DFT results

formula; symmetry; functional; electronic permittivity; lowest optical vibration at Γ [cm⁻¹]; highest vibration at Γ, with the longitudinal shift [cm⁻¹]
α-cesium orthomolybdate; Pnma; r²SCAN; 2.72; 21; 908